{"compound": "second intermediate in the aqueous cleavage of the Si-Si bond of Si(SiH3)F2-SiH3 (a cluster model of silicon) by HF2⁻ with NH4⁺", "system": "3 further explicit waters, etchant at 1 mol/L, its parts already together, associative path; at this point: with the bond broken and a new group on the center", "method": "ωB97M-V/SMD//B3LYP-D4", "central Si atomic charge (IAO) [e]": 1.66, "intrinsic atomic orbital (IAO) charge of the departing silicon [e]": -0.26}